Computed values

Q: What does r2SCAN meta-GGA give for KTeOF<sub>3</sub> (P2<sub>1</sub>)?
A: The DOS effective mass m<sub>d</sub>* of the conduction band is 8.4 m0, the electron effective density of states (Nc) at 300 K is 6.1e+20 cm⁻³, the energy distance from the lowest conduction band to the next is 0.00 eV, the effective mass of a hole (m*<sub>h</sub>) is 31 m0, the density of states effective mass of holes is 19 m0 and the effective density of states in the valence band at 300 K is 2.1e+21 cm⁻³.

Q: What does r2SCAN meta-GGA give for PtAu<sub>2</sub>In<sub>6</sub> (Immm)?
A: The rigidity modulus is 27.6 GPa, the Young's modulus E is 74.6 GPa, the Poisson's ratio ν is 0.35, the crystal density is 10.3 g/cm³, the bulk modulus B is 84.8 GPa and the Ranganathan–Ostoja-Starzewski anisotropy index is 0.10.

Q: What does r2SCAN+rVV10 give for LiLuTeS (P3m1)?
A: The electron effective mass m* is 0.77 m0.

Task: estimate the HSE06 hybrid DFT result for KTlSO4 (P21/m).
Answer: calculated bandgap 5.87 eV